{"formula": "potassium selenide (K2Se)", "sg": "Fm-3m, no. 225", "case": "at the lattice parameters of K2Te", "xc": "HSE06", "calculated band gap [eV]": 2.40}
{"formula": "ScAl3O6", "sg": "R-3", "xc": "PBEsol", "calculated band gap [eV]": 4.99}
{"formula": "ordered Mg0.5Zn0.5Sn0.5Ge0.5O3", "sg": "R3, no. 146", "case": "external pressure of 2 GPa", "xc": "RPBE", "calculated band gap [eV]": 2.63}
{"formula": "ordered In0.25Ga0.25Al0.5N", "sg": "Cm, no. 8", "case": "+0.8% equibiaxial strain in (001)", "xc": "PBE", "calculated band gap [eV]": 1.75}
{"formula": "InNi2Sc", "sg": "Fm-3m, no. 225", "xc": "r²SCAN", "calculated band gap [eV]": 0.00}
{"formula": "AuSbS2", "sg": "C2/m", "xc": "SCAN", "calculated band gap [eV]": 0.00}
{"formula": "cubic aluminum phosphide", "case": "at the lattice parameters of GaP", "xc": "PBE0@PBE", "calculated band gap [eV]": 2.98, "experimental value": "unstrained AlP (zincblende, F-43m): band gap 2.45 eV (298 K, indirect)"}
{"formula": "K2PtC2", "sg": "P-3m1", "case": "-2% biaxial strain in the (0001) plane", "xc": "PBE", "calculated band gap [eV]": 1.03}